First-principles data

* reaction BHBr2(g) + e⁻ → BBr2⁺(g) + H⁻(g) + e⁻: CCSD(T)//ωB97X-D3(BJ) (remark: not checked against measurements) thermochemical threshold energy at 0 K 10.79 eV
* electron-induced loss of a singly charged hydrogen cation from gas-phase CF3CHO leaving neutral CF3CO and 2 free electrons, parent molecule: trifluoroacetaldehyde: B2GP-PLYP-D3(BJ)//ωB97X-D3(BJ) (remark: this method's mean absolute error is over its lab check's limit) thermochemical threshold energy at 0 K 17.39 eV
* gas-phase dissociative ionization e⁻ + Ni(CO)2(PMe3) → Ni(CO)(PMe3) + CO⁺ + 2 e⁻: ωB97M-V//ωB97X-D3(BJ) (remark: not checked against measurements) thermochemical threshold energy at 0 K 15.57 eV
* the gas-phase ion-pair formation e⁻ + RuF6 → RuF5⁺ + F⁻ + e⁻: r2SCAN-D4//ωB97X-D3(BJ) (remark: not checked against measurements) thermochemical threshold energy at 0 K 10.83 eV
* the gas-phase dissociative ionization e⁻ + YCl2(OEt) → YCl2⁺ + OEt + 2 e⁻: PBE0-D3(BJ)//ωB97X-D3(BJ) (remark: not checked against measurements; a structure keeps a stray imaginary mode) thermochemical threshold energy at 0 K 11.40 eV
* electron-induced loss of a singly charged oxygen cation from gas-phase PtO(OH)2 leaving neutral Pt(OH)2 and 2 free electrons: PBE0-D3(BJ)//ωB97X-D3(BJ) (remark: not checked against measurements; a ground state's spin is unsure) thermochemical threshold energy at 0 K 16.83 eV
* gas-phase dissociative electron attachment e⁻ + InMe2(iPr) → InMe2⁻ + iPr: CCSD(T)//ωB97X-D3(BJ) (remark: not checked against measurements) thermochemical threshold energy at 0 K 1.03 eV
* electron-induced loss of a singly charged hydrogen cation from gas-phase CH2I2 leaving neutral CHI2 and 2 free electrons: r2SCAN-D4//ωB97X-D3(BJ) thermochemical threshold energy at 0 K 17.46 eV
* gas-phase dissociative electron attachment e⁻ + Ti(OtBu)3 → Ti(OtBu)2⁻ + OtBu: ωB97M-V//ωB97X-D3(BJ) (remark: not checked against measurements) thermochemical threshold energy at 0 K 4.03 eV
* reaction ZrCl2(OH)(g) + e⁻ → ZrCl2⁻(g) + OH(g): B2GP-PLYP-D3(BJ)//ωB97X-D3(BJ) (remark: not checked against measurements) thermochemical threshold energy at 0 K 4.25 eV
* the gas-phase ion-pair formation e⁻ + ZnH(NEt2) → Zn(NEt2)⁺ + H⁻ + e⁻: CCSD(T)//ωB97X-D3(BJ) (remark: not checked against measurements) thermochemical threshold energy at 0 K 10.05 eV
* the gas-phase ion-pair formation e⁻ + SiH3OO → SiH3O⁺ (rearranged) + O⁻ + e⁻, parent molecule: silylperoxyl radical: r2SCAN-D4//ωB97X-D3(BJ) (remark: not checked against measurements) thermochemical threshold energy at 0 K 7.61 eV
* the gas-phase dissociative ionization e⁻ + ZrCl(NH2)2 → Zr(NH2)2 + Cl⁺ + 2 e⁻: ωB97M-V//ωB97X-D3(BJ) (remark: not checked against measurements; a ground state's spin is unsure; spin-contaminated) thermochemical threshold energy at 0 K 18.46 eV
* gas-phase dissociative electron attachment e⁻ + MoCl2(PMe3) → MoCl(PMe3)⁻ + Cl: ωB97M-V//ωB97X-D3(BJ) (remark: not checked against measurements) thermochemical threshold energy at 0 K 3.65 eV
* electron-impact ion-pair formation from gas-phase In(OAc)2 yielding In(OAc)⁺ and OAc⁻: B2GP-PLYP-D3(BJ)//ωB97X-D3(BJ) (remark: not checked against measurements) thermochemical threshold energy at 0 K 7.71 eV
* gas-phase dissociative ionization e⁻ + TiCl(OMe)2 → Ti(OMe)2 + Cl⁺ + 2 e⁻: B2GP-PLYP-D3(BJ)//ωB97X-D3(BJ) (remark: not checked against measurements) thermochemical threshold energy at 0 K 17.79 eV
* gas-phase ion-pair formation e⁻ + CuCp → Cu⁺ + Cp⁻ + e⁻: r2SCAN-D4//ωB97X-D3(BJ) (remark: not checked against measurements) thermochemical threshold energy at 0 K 8.80 eV
* AsH2⁺ + Br + 2e⁻ channel in electron ionization of gaseous AsH2Br: B2GP-PLYP-D3(BJ)//ωB97X-D3(BJ) (remark: not checked against measurements) thermochemical threshold energy at 0 K 11.91 eV
* BHBr⁺ + Br + 2e⁻ channel in electron ionization of gaseous BHBr2: CCSD(T)//ωB97X-D3(BJ) (remark: not checked against measurements) thermochemical threshold energy at 0 K 11.79 eV
* the gas-phase ion-pair formation e⁻ + RuClBr3 → RuBr3⁺ + Cl⁻ + e⁻: ωB97M-V//ωB97X-D3(BJ) (remark: not checked against measurements; a ground state's spin is unsure) thermochemical threshold energy at 0 K 8.18 eV
* the gas-phase dissociative ionization e⁻ + SiHBr → SiBr⁺ + H + 2 e⁻: ωB97M-V//ωB97X-D3(BJ) (remark: not checked against measurements) thermochemical threshold energy at 0 K 10.22 eV
* gas-phase dissociative ionization e⁻ + MoO(acac)2 → Mo(acac)2⁺ + O + 2 e⁻, acac: acetylacetonato: B2GP-PLYP-D3(BJ)//ωB97X-D3(BJ) (remark: not checked against measurements) thermochemical threshold energy at 0 K 12.13 eV
* reaction GaCl2(OSiH3)(g) + e⁻ → GaCl2⁻(g) + SiH3O(g): CCSD(T)//ωB97X-D3(BJ) (remark: not checked against measurements) thermochemical threshold energy at 0 K 1.48 eV
* dissociative electron attachment to gas-phase HSCH2CH2SH yielding H⁻ and HSCHCH2SH, parent molecule: 1,2-ethanedithiol: PBE0-D3(BJ)//ωB97X-D3(BJ) (remark: not checked against measurements) thermochemical threshold energy at 0 K 3.17 eV
* the gas-phase dissociative ionization e⁻ + GaH2(OH2) → GaH2⁺ + H2O + 2 e⁻: ωB97M-V//ωB97X-D3(BJ) (remark: not checked against measurements) thermochemical threshold energy at 0 K 7.33 eV
* dissociative electron attachment to gas-phase PCl4 yielding Cl⁻ and PCl3: CCSD(T)//ωB97X-D3(BJ) (remark: not checked against measurements) thermochemical threshold energy at 0 K -2.69 eV
* gas-phase ion-pair formation e⁻ + Ru(allyl)2 → Ru(allyl)⁺ + allyl⁻ + e⁻: ωB97M-V//ωB97X-D3(BJ) (remark: not checked against measurements; unsure, as CCSD(T) disagrees; a ground state's spin is unsure) thermochemical threshold energy at 0 K 9.07 eV
* electron-induced loss of a singly charged bromine cation from gas-phase SiFCl2Br leaving neutral SiFCl2 and 2 free electrons: CCSD(T)//ωB97X-D3(BJ) (remark: not checked against measurements) thermochemical threshold energy at 0 K 15.71 eV
* gas-phase dissociative ionization e⁻ + SiH(OMe) → Si(OMe) + H⁺ + 2 e⁻: r2SCAN-D4//ωB97X-D3(BJ) (remark: not checked against measurements) thermochemical threshold energy at 0 K 16.64 eV
* the gas-phase dissociative electron attachment e⁻ + CrO2Me2 → Cr(O)Me2⁻ + O: B2GP-PLYP-D3(BJ)//ωB97X-D3(BJ) (remark: not checked against measurements; the double hybrid and the other functionals disagree) thermochemical threshold energy at 0 K 5.01 eV
* the gas-phase ion-pair formation e⁻ + GaCl2(NHtBu) → GaCl(NHtBu)⁺ + Cl⁻ + e⁻: ωB97M-V//ωB97X-D3(BJ) (remark: not checked against measurements) thermochemical threshold energy at 0 K 7.65 eV
* electron-induced loss of a singly charged iodine cation from gas-phase PI2 leaving neutral PI and 2 free electrons: CCSD(T)//ωB97X-D3(BJ) (remark: not checked against measurements) thermochemical threshold energy at 0 K 12.17 eV